Simulation summary

crystal; space group; functional; energy of mixing from Mg5Se4Te and Mg5S4Te in the I4/m structure [meV/atom]
Mg5SeS3Te; Cm; HSE06 hybrid DFT; 4.143